Simulation summary

InAl$_{5}$ [C2/m, No. 12], uniaxially strained by +3% along [001] by DFT (PBE) => theoretical E$_{g}$ 0.00 eV
In$_{3}$GaAl$_{2}$P$_{6}$ [P3m1, No. 156] by HSE06@PBE => theoretical E$_{g}$ 1.62 eV
SrO$_{2}$ [I4/mmm, No. 139] by HSE06 hybrid DFT => theoretical E$_{g}$ 4.68 eV
Sn2WCrS8, sheet, +4.5% biaxial strain in its plane by DFT (PBEsol) => theoretical E$_{g}$ 0.00 eV
ZrVC$_{2}$ [C2/m, No. 12] by r2SCAN meta-GGA => theoretical E$_{g}$ 0.00 eV
cubic SrHfO$_{3}$ by HSE06@PBE => theoretical E$_{g}$ 5.58 eV [measured: band gap 6.1 eV (cubic perovskite)]
VSeTe [P$\bar{3}$m1, No. 164] by r2SCAN+rVV10 => theoretical E$_{g}$ 0.00 eV
NaLiTa$_{2}$O$_{6}$ [R3, No. 146], -3% (10$\bar{1}$0) biaxial strain, out-of-plane dimension fixed by HSE06@PBE => theoretical E$_{g}$ 5.30 eV
Cd$_{2}$STe [P3m1, No. 156] by SCAN => theoretical E$_{g}$ 0.36 eV
FeB-type YNi [Pnma, No. 62], +0.8% isotropic strain within the (001) plane by DFT (PBE) => theoretical E$_{g}$ 0.00 eV
WMo$_{3}$S$_{3}$Se$_{5}$ [P3m1, No. 156], -3.6% isotropic strain within the (0001) plane by HSEsol => theoretical E$_{g}$ 0.81 eV
TiMoN2 [P-6m2], -3% biaxial strain in the (10-10) plane by optB88-vdW => theoretical E$_{g}$ 0.00 eV